First-principles data

We ran DFT (r2SCAN) on tetragonal Ca₂Au₃Zn₄In (No. 115) and found that its volume-specific absorption cross-section σ_abs/V of a small sphere in H₂O (400–700 nm) is 25 μm²/μm³ and its volume-specific absorption cross-section σ_abs/V of a small sphere in H₂O (700–1350 nm) is 3.4 μm²/μm³.
We ran DFT (r2SCAN) on La5Pb3S (P63/mcm) and found that its total spin moment (SOC included) is 1.05 μB per formula unit.
We ran DFT (r2SCAN) on hexagonal Ag₅Zn (No. 189) and found that its g(EF) is 0.25 per eV per atom.
When tetragonal ScRu₂Sn (No. 123) is calculated with DFT (r2SCAN), the CIELAB lightness L* is 72, the CIELAB a* (+ red, − green) is 0.00, the b* is -1 and the C*ab is 1.
We ran r2SCAN+rVV10 on triclinic C₁₀H₉Cl₂NO₃ (No. 2) and found that its DOS effective mass md* of the conduction band is 7.4 mₑ, its CB effective density of states at room temperature is 5.1e+20 cm^-3, its CB1–CB2 separation is 0.04 eV, its hole effective mass mp* is 10 mₑ, its density of states effective mass of holes is 11 mₑ and its valence band effective density of states Nv at room temperature is 8.6e+20 cm^-3.
We ran DFT (r2SCAN) on rhombohedral GaCr₃VSe₈ (No. 160) and found that its theoretical density is 5.39 g/cm3.
When LiCe2Ag3S6 (C2/m) is calculated with DFT (r2SCAN), the average Bader volume of Li is 4.0 Å^3, the average Bader volume of Ag is 18.8 Å^3, the average Bader volume of Ce is 18.3 Å^3 and the average Bader volume of S is 25.8 Å^3.
When orthorhombic La₃Pd₄Zn₄ (No. 71) is calculated with DFT (r2SCAN), the hyperbolic spectral bandwidth Δ(ħω) is 0.00 eV and the mean imaginary dielectric constant ε₂ due to interband transitions at wavelengths of 800 to 2500 nm is 46.
We ran DFT (r2SCAN) on hexagonal Zr₅GaBi₃ (No. 193) and found that its enthalpy of formation is -0.59 eV/atom.
We ran r2SCAN+rVV10 on monoclinic Na₃La₂CeS₆ (No. 12) and found that its La 5d PDOS per atom integrated over occupied states is 1.7, its La 4f PDOS per atom integrated over occupied states is 0.2, its lanthanum 4f band centre (filled states only, valence band top at zero) is -2.60 eV, its Ce 5d PDOS per atom integrated over occupied states is 1.7, its Ce 4f PDOS per atom integrated over occupied states is 1.2 and its cerium 4f band centre (filled states only, valence band top at zero) is -0.31 eV.
When tetragonal KPdAsS₄ (No. 140) is calculated with r2SCAN+rVV10, the me* is 0.64 mₑ.
When cubic SrLaRh₄ (No. 216) is calculated with DFT (r2SCAN), the Rh–Rh nearest-neighbor distance is 2.71 Å, the minimum La–Rh interatomic distance is 3.18 Å and the minimum Sr–Rh interatomic distance is 3.18 Å.
When orthorhombic Sc₅In₆ (No. 71) is calculated with DFT (r2SCAN) (remark: metallic, and in good metals electrons carry most of the heat), the Pugh's ratio B/G is 2.44, the compressional wave velocity is 4.07 km/s, the transverse elastic wave velocity vt is 2.09 km/s, the average sound velocity is 2.34 km/s, the Debye temp. is 244 K and the glass limit of κ_lat is 0.56 W/(m K).
When SrCu2F6 (C2/m) is calculated with DFT (r2SCAN), the enthalpy of formation is -2.61 eV/atom.
We ran DFT (r2SCAN) on tetragonal Sr₂CoRu₃Si₄ (No. 115) and found that its EFG Vzz (Sr) is -7.85 ×10²¹ V/m², its EFG asymmetry parameter η at the Sr site is 0.01, its magnitude of e²qQ/h at the Sr site is 57.9 MHz, its position of the highest-frequency peak in the strontium NQR spectrum is 9.65 MHz, its EFG Vzz (Co) is -3.38 ×10²¹ V/m² and its EFG asymmetry parameter η at the Co site is 0.00.
When orthorhombic Sr₃GeP₄ (No. 62) is calculated with r2SCAN+rVV10, the Pugh's ratio B/G is 1.60, the compressional wave velocity is 4.77 km/s, the transverse elastic wave velocity vt is 2.79 km/s, the average sound velocity is 3.09 km/s, the Debye temp. is 315 K and the glass limit of κ_lat is 0.68 W/(m K).